LAK on r2SCAN geometries gives an O atom (bonded to 2 Ga and 2 Zn at 1.84 to 2.47 Å) in low-density amorphous structure of InGaZnO4 at 5.53 grams per cubic centimetre (non-defective cell, melt-quench realization 3) (remark: such values missed their lab check; a learned potential made the glass) a ¹⁷O C_Q of -3.91 MHz.